Simulation summary

We ran optB88-vdW//rev-vdW-DF2 on the reaction Co(tmeda)Cl2* + O* → Co(CH3N(CH3)CH2CHN(CH3)CH3)Cl2* + OH* on Co(0001) (tmeda: tetramethylethylenediamine) (remark: the same calculation in rev-vdW-DF2 missed its lab check; a bond is so stretched that an adsorbate may be little more than its pieces; the barrier may be far too high, as the path may not begin at the reactant's lowest pose; further bonds break past the saddle) and found that its activation energy relative to the separately adsorbed reactants is 2.74 eV.
When the reaction Ir(C2H4)2(acac)* + O* → Ir(CH3C(O)CHC(CH2)O)(C2H4)2* + OH* on Ir(100) (acac: acetylacetonate) is calculated with r2SCAN+rVV10//rev-vdW-DF2 (remark: the same calculation in rev-vdW-DF2 missed its lab check), the activation energy relative to the separately adsorbed reactants is 0.61 eV.
We ran optB88-vdW//rev-vdW-DF2 on the surface reaction RuOF4(ads) + Zn(ads) → RuOF3(ads) + ZnF(ads) on Ru(0001) bearing 15.7 preadsorbed Zn per nm² (A = 1.02 nm²) (remark: the same calculation in rev-vdW-DF2 missed its lab check on clean surfaces' barriers; an adsorbed state may be short-lived; the path may rise further; the barrier may be too low, as DFT didn't follow the whole path; a lower minimum lies just before the saddle; only an estimate, as no saddle converged; the top lies below the separated reactants or products) and found that its activation energy relative to the separately adsorbed reactants is -0.18 eV.
We ran RPBE//rev-vdW-DF2 on HfBr2_ad + H_ad → HfBr_ad + HBr_ad on HfSi(210) (Si-terminated, b < c < a) (remark: the saddle is mainly another motion than the bond's breaking) and found that its activation energy relative to the separately adsorbed reactants is 2.42 eV.
We ran rev-vdW-DF2 on the reaction Zr(CH3CH(CH2)CH3)CpCl2* + H* → ZrCpCl2* + CH3CH(CH3)CH3* on Al-terminated D023-ZrAl3(110) (remark: this method missed its lab check) and found that its activation energy relative to the separately adsorbed reactants is 0.66 eV.
We ran r2SCAN+rVV10//rev-vdW-DF2 on the reaction Cu(hfac)(cod)* + H* → Cu(cod)* + Hhfac* on Al-terminated θ-CuAl2(001) precovered with 13.7 H per nm² (1.83 nm² cell, Hhfac: hexafluoroacetylacetone (enol), cod: 1,5-cyclooctadiene, hfac: hexafluoroacetylacetonate) (remark: the same calculation in rev-vdW-DF2 missed its lab check on clean surfaces' barriers; the surface itself rearranges; the layer rearranges into a higher form than its reference, and a lower one may exist; an adsorbed state may be short-lived; it may split as it lands; may include a further rebuilding of the surface; only an estimate, as no saddle converged) and found that its activation energy relative to the separately adsorbed reactants is 2.32 eV.
When the reaction ZrBr4* + SiH3* → ZrBr3* + SiH3Br* on Si-terminated ZrSi2(021) (axes c < a < b) is calculated with rev-vdW-DF2 (remark: this method missed its lab check; the saddle is only one stage's, and another may be higher; a lower path, on which other bonds change too, may exist; the barrier may be too low, as DFT didn't follow the whole path; DFT didn't follow the whole path), the activation energy relative to the separately adsorbed reactants is 1.60 eV.
We ran r2SCAN+rVV10//rev-vdW-DF2 on the surface reaction MoBr4(ads) + Al(ads) → MoBr3(ads) + AlBr(ads) on Mo(110) bearing 14.3 preadsorbed Al per nm² (A = 1.12 nm²) (remark: the same calculation in rev-vdW-DF2 missed its lab check on clean surfaces' barriers; it may split as it lands) and found that its activation energy relative to the separately adsorbed reactants is 0.65 eV.
We ran RPBE//rev-vdW-DF2 on the reaction H2* + Cl* → HCl* + H* on Si-terminated CoSi2(111) precovered with 9.9 Cl per nm² (A = 1.12 nm²) (remark: the surface itself rearranges; the layer rearranges into a lower form than its reference; the layer has a lower arrangement that the search missed; the barrier may be too high, as the path starts above the reactants' lowest state; may include a further rebuilding of the surface) and found that its activation energy relative to the separately adsorbed reactants is 2.46 eV and its E_a of the reverse step, with the products adsorbed apart as the reference is 2.97 eV.
When the reaction Al(N(CH3)2)3* + NiCl2* → Al(N(CH3)2)3Cl* + NiCl* on Al-terminated Ni2Al3(10-11) is calculated with rev-vdW-DF2 (remark: this method missed its lab check), the activation energy relative to the separately adsorbed reactants is 1.15 eV.
We ran optB88-vdW//rev-vdW-DF2 on the reaction Rh(acac)(CO)2* + H* → Rh(CO)2* + Hacac* on Rh(100) (Hacac: acetylacetone (enol), acac: acetylacetonate) (remark: the same calculation in rev-vdW-DF2 missed its lab check; DFT didn't follow the whole path) and found that its activation energy relative to the separately adsorbed reactants is 1.53 eV.
When the reaction Ni(tmeda)Cl2* + Al(C2H5)2* → Ni(tmeda)Cl* + Al(C2H5)2Cl* on Al-terminated NiAl(100) (tmeda: tetramethylethylenediamine) is calculated with rev-vdW-DF2 (remark: this method missed its lab check; further bonds break past the saddle), the activation energy relative to the separately adsorbed reactants is 0.30 eV.
We ran rev-vdW-DF2 on Al(CH3)3F_ads + WF5_ads → Al(CH3)2F_ads + W(CH3)F5_ads over W(110) (remark: this method missed its lab check; a pose with a barely broken bond is lower; a lower path, on which other bonds change too, may exist; the path's real top is probably higher; a lower minimum lies just before the saddle; only an estimate, as no saddle converged; further bonds break past the saddle) and found that its activation energy relative to the separately adsorbed reactants is 0.72 eV.
We ran rev-vdW-DF2 on Ni(CH2CHCH2)2_ads + H_ads → Ni(CH2CHCH2)_ads + CH3CHCH2_ads on mixed Ni/Si-terminated NiSi(111) pre-covered with 2.6 H per nm² (A = 1.16 nm²) (remark: this method missed its lab check on clean surfaces' barriers; the layer rearranges into a higher form than its reference, and a lower one may exist) and found that its activation energy relative to the separately adsorbed reactants is 0.62 eV and its ΔΔE_TS (covered − clean, each vs. gas phase) is 0.40 eV.
We ran r2SCAN+rVV10//rev-vdW-DF2 on the surface step Al(C2H5)3* + RuF5* → Al(C2H5)3F* + RuF4* on the Al/Ru-terminated (110) face of RuAl (remark: the same calculation in rev-vdW-DF2 missed its lab check; the slab's lower magnetic state isn't used; further bonds break past the saddle) and found that its activation energy relative to the separately adsorbed reactants is 0.36 eV.
When MoCl5* + SiCl3* → MoCl4* + SiCl4* over the Si-terminated (10-11) surface of the hexagonal polymorph of MoSi2 is calculated with RPBE//rev-vdW-DF2 (remark: the surface itself rearranges; further bonds break past the saddle), the activation energy relative to the separately adsorbed reactants is 1.07 eV.
We ran rev-vdW-DF2 on the reaction Ti(N(CH3)2)2Cl2* + H* → Ti(N(CH3)2)Cl2* + HN(CH3)2* on Al-terminated γ-TiAl(110) precovered with 6.6 H per nm² (A = 1.37 nm²) (remark: this method missed its lab check on clean surfaces' barriers; the layer rearranges into a lower form than its reference; the layer has a lower arrangement that the search missed; the barrier may be too low, as DFT didn't follow the whole path; DFT didn't follow the whole path) and found that its activation energy relative to the separately adsorbed reactants is 1.88 eV.